Simulation summary

When C14H14N2O2S (space group P-1) is calculated with r²SCAN+rVV10 shifted to the HSE06 gap, the absorption threshold for vertical transitions at α = 1 μm⁻¹ is 3.46 eV, the calculated absorption threshold measured from the band-gap energy is 0.01 eV, the absorption threshold for vertical transitions at α = 10 μm⁻¹ is 3.47 eV, the linear absorption coefficient (direct transitions, 589 nm) is 0.00 per μm and the ideal solar cell efficiency for a 0.5 μm thick absorber with direct absorption only is 1.4 %.
When sodium manganese molybdenum fluoride (NaMnMoF$_6$) (space group P-31c) is calculated with r²SCAN+U, the hole effective density of states (Nv) at 300 K is 2e+21 cm^-3 and the energy separation to the next valence band of the same spin is 0.00 eV.
When mercury manganese fluoride (HgMnF$_6$) (space group R-3) is calculated with r²SCAN+U, the absolute local spin moment on Mn including SOC is 2.51 μ_B and the net spin moment with SOC is 3.00 μB per formula unit.
We ran r2SCAN meta-GGA on holmium nickel silicide (Ho$_3$Ni$_6$Si$_2$) (space group Im-3m) and found that its reflectivity at 450 nm is 48 %, its reflectivity at 550 nm is 67 %, its reflectivity at 633 nm is 68 % and its reflectivity at 650 nm is 69 %.
We ran r²SCAN+rVV10 on KHS$_4$ (space group P-1) and found that its 3p orbital population per K atom (occupied states) is 6.0, its potassium 3p band centre (filled states only, valence band top at zero) is -13.30 eV, its 1s orbital population per H atom (occupied states) is 0.5, its hydrogen 1s band centre (filled states only, valence band top at zero) is -6.08 eV, its 3p orbital population per S atom (occupied states) is 4.3 and its sulfur 3p band centre (filled states only, valence band top at zero) is -3.44 eV.
We ran r²SCAN+rVV10 on actinium indium telluride (AcInTe$_2$) (space group R-3m) and found that its energy above the hull (EAH) is 95 meV/atom, its E$_{coh}$ is 4.09 eV per atom, its crystal density is 6.34 g/cc and its formation energy with SOC is -1.207 eV per atom.
When C$_{28}$H$_{28}$CuN$_2$O$_8$ (space group P-1) is calculated with r²SCAN+rVV10, the formation enthalpy is -0.27 eV per atom.
We ran r²SCAN+U+rVV10 on rubidium copper manganese bromide (Rb$_3$Cu$_2$MnBr$_8$) (space group P-3m1) and found that its bare plasma frequency ω$_{pl}$ is 0.64 eV, its Fermi velocity v$_F$ (rms) is 1.38 ×10⁵ m/s, its product of electrical resistivity ρ and carrier mean free path λ is 182 ×10⁻¹⁶ Ω m², its plasma frequency along the direction where it is lowest is 0.09 eV, its ħω_p (max) is 0.78 eV and its figure of merit ρλ along the optimal transport axis is 122 ×10⁻¹⁶ Ω m².
When Fe2NiAl3 (space group Pmmm) is calculated with r2SCAN meta-GGA, the formation enthalpy is -0.36 eV per atom.
When CaBa$_3$Sb$_2$O$_6$ (space group P-3m1) is calculated with r2SCAN meta-GGA, the 5p orbital population per Ba atom (occupied states) is 5.9, the barium 5p band centre (filled states only, Fermi level at zero) is -13.72 eV, the 5s orbital population per Sb atom (occupied states) is 1.3, the antimony 5s band centre (filled states only, Fermi level at zero) is -9.07 eV, the 5p orbital population per Sb atom (occupied states) is 2.2 and the antimony 5p band centre (filled states only, Fermi level at zero) is -4.47 eV.
When rubidium bismuth neptunium telluride (Rb$_3$BiNp$_2$Te$_6$) (space group C2/m) is calculated with r²SCAN+rVV10, the formation enthalpy is -1.19 eV per atom.
We ran r2SCAN meta-GGA on scandium aluminum nitride (Sc$_4$AlN$_3$) (space group P6$_3$/mmc) and found that its CIELAB lightness is 63, its CIELAB a* is 4, its b* is 4 and its C* value in CIELAB color space is 5.